Computed values

compound	symmetry	system	method	remark	density of states within about 0.4 eV of the Fermi level [states/eV per atom]
Si3C	P-4m2	P_C defect, site fraction 1/8	LAK	-	0.081
Co	Fm-3m	-	PBEsol	doubtful	1.143
Mo6PtAl	Pm-3	Si_Al defect, site fraction 1/4	optB86b-vdW	-	0.666
RuB2	Pmmn	-	r2SCAN	-	0.228
NiSi	Pmmn	-	r2SCAN	-	0.254
Nb3W3C5	Cm	-	revPBE	-	0.402
W3Mo2C2P3	P3m1	Ta_Mo defect (site 2 of 2), Ta doping level: 25%	r2SCAN	-	0.323
delta-MoN	P63mc	neutral N vacancy (site 2 of 2), 32-atom cell	LDA	-	0.417